DFT results

Within HSE, Mo substituting for Hf in cubic Hf3N4 in I-43d (1 in 12) is found to have a theoretical electronic gap between occupied and empty levels of 0.763 eV.
Cd on the Au site in hexagonal SrAuP in P63/mmc (substituted fraction x = 1/8) was studied in r²SCAN, where its theoretical electronic gap between occupied and empty levels equals 0.000 eV.
Within LDA, W substituting for Se (site 1 of 2) in gamma-GaSe in R3m (1 in 14) is found to have a theoretical electronic gap between occupied and empty levels of 0.000 eV.
The neutral Ga vacancy (site 1 of 4) in rhombohedral Ga4BAs5 in R3m (cell size N_atoms = 40) was studied in SG4, where its theoretical electronic gap between occupied and empty levels equals 0.000 eV.
Within LDA, In7N2PAs4 in Imm2 is found to have a theoretical electronic gap between occupied and empty levels of 0.000 eV.
The neutral Sb vacancy (site 1 of 2) in monoclinic ordered AlP0.125As0.625Sb0.25 in Cm (cell size N_atoms = 48) was studied in r²SCAN, where its theoretical electronic gap between occupied and empty levels equals 0.155 eV.
A neutral Sb vacancy in In3As2Sb in P63mc (36-atom cell) was studied in SCAN0 (remark: doubtful), where its theoretical electronic gap between occupied and empty levels equals 0.000 eV, its total spin magnetic moment of the cell equals 0.500 μ_B and its largest on-site spin moment equals 0.031 μ_B.
Within r²SCAN, CdHgSeTe in P1 is found to have a theoretical electronic gap between occupied and empty levels of 0.076 eV.
Within HSE, Pt on the Si site in tetragonal silica in I-42d (substituted fraction x = 1/16) is found to have a theoretical electronic gap between occupied and empty levels of 2.233 eV, a total spin magnetic moment of the cell of 2 μ_B and a largest on-site spin moment of 0.851 μ_B.
Ga on the Se site in monoclinic AuCuSeS3 in P21/m (x_Ga = 12.5%) was studied in r²SCAN (remark: doubtful: the moment doesn't fit the electron count, so bands are partly filled on this k-mesh), where its theoretical electronic gap between occupied and empty levels equals 0.000 eV.
Cu on the Zn site (site 3 of 5) in monoclinic ordered BeZnS1.6Te0.4 in Cm (substituted fraction x = 1/10) was studied in RS-DDH, where its theoretical electronic gap between occupied and empty levels equals 0.000 eV.
Mn on the Co site (site 1 of 2) in monoclinic YCo3O6 in C2/m (substituted fraction x = 1/9) was studied in HSEsol, where its theoretical electronic gap between occupied and empty levels equals 2.433 eV, its total spin magnetic moment of the cell equals 4 μ_B and its largest on-site spin moment equals 3.723 μ_B.
The neutral In vacancy (site 5 of 5) in triclinic In5AlPSb5 in P1 (cell size N_atoms = 36) was studied in r2SCAN+D3(BJ), where its theoretical electronic gap between occupied and empty levels equals 0.000 eV.
Nb on the Hf site (site 1 of 2) in orthorhombic ordered HfGe0.5Si0.5O4 in Cmm2 (substituted fraction x = 1/8) was studied in HSE, where its theoretical electronic gap between occupied and empty levels equals 2.434 eV, its total spin magnetic moment of the cell equals 1 μ_B and its largest on-site spin moment equals 0.443 μ_B.
Within GAM, As on the Se site (site 6 of 7) in trigonal ordered Sn0.75Ge0.25S0.25Se1.75 in P3m1 (substituted fraction x = 1/21) is found to have a theoretical electronic gap between occupied and empty levels of 0.000 eV.
The neutral Te vacancy (site 3 of 4) in trigonal Mo3VSe4Te4 in P3m1 (cell size N_atoms = 36) was studied in r2SCAN+rVV10, where its theoretical electronic gap between occupied and empty levels equals 0.000 eV.
A neutral P vacancy (site 1 of 6) in In5Ga3P6As2 in Pm (32-atom cell) was studied in HSE, where its theoretical electronic gap between occupied and empty levels equals 0.000 eV.
Within DD-PBE0, the neutral Cl vacancy (site 2 of 3) in monoclinic TlZnCl3 in Cc (cell size N_atoms = 30) is found to have a theoretical electronic gap between occupied and empty levels of 2.839 eV, a total spin magnetic moment of the cell of 1 μ_B and a largest on-site spin moment of 0.204 μ_B.
Pb substituting for Ge in Ag2GeSeTe2 in Cm (1 in 6) was studied in r²SCAN, where its theoretical electronic gap between occupied and empty levels equals 0.000 eV.
Within TM, a neutral Si vacancy (site 2 of 3) in SiGe in P63mc (36-atom cell) is found to have a theoretical electronic gap between occupied and empty levels of 0.000 eV.
Mo on the Fe site in rhombohedral LiLa2FeO6 in R-3 (substituted fraction x = 1/4) was studied in r²SCAN (remark: not the ground state), where its theoretical electronic gap between occupied and empty levels equals 0.000 eV.
Se substituting for V in LuVO4 in C2/c (1 in 4) was studied in r²SCAN, where its theoretical electronic gap between occupied and empty levels equals 1.034 eV.
P substituting for O (1-fold site) in AgCrO3F in C2/m (1 in 12) was studied in HSE06+D3(BJ), where its theoretical electronic gap between occupied and empty levels equals 1.358 eV, its total spin magnetic moment of the cell equals 1 μ_B and its largest on-site spin moment equals 0.664 μ_B.
P substituting for O in Ba2SnTiO6 in Fm-3m (16.7% P) was studied in LDA, where its theoretical electronic gap between occupied and empty levels equals 0.000 eV.
CsCrVCl6 in P312 was studied in HSE, where its theoretical electronic gap between occupied and empty levels equals 1.891 eV and its largest on-site spin moment equals 2.945 μ_B.
Se on the Cl site in monoclinic Sr3SiCl2 in C2/m (substituted fraction x = 1/10) was studied in r²SCAN, where its theoretical electronic gap between occupied and empty levels equals 0.000 eV.
The neutral O vacancy (site 1 of 3) in orthorhombic magnesium oxide in Ibam (cell size N_atoms = 48) was studied in B1WC, where its theoretical electronic gap between occupied and empty levels equals 2.378 eV.
Sb on the Zn site (site 4 of 4) in monoclinic HgZn2Te3 in Pm (substituted fraction x = 1/8) was studied in HSE, where its theoretical electronic gap between occupied and empty levels equals 0.000 eV.
Within rVV10, trigonal Bi3Sb3Se2Te7 in P3m1 is found to have a theoretical electronic gap between occupied and empty levels of 0.085 eV.
Within HSE, Au on the In site in TlSe-type In0.5Ga0.5Te in I4/mcm (x_Au = 12.5%) is found to have a theoretical electronic gap between occupied and empty levels of 0.143 eV.
Within PBEsol0, KVS2O8 in R-3 is found to have a theoretical electronic gap between occupied and empty levels of 3.978 eV and a largest on-site spin moment of 1.666 μ_B.
Within HSE, neutral In on the Ti site in tetragonal Hf2TiInN in P4/mmm (cell size N_atoms = 30) is found to have a theoretical electronic gap between occupied and empty levels of 0.000 eV.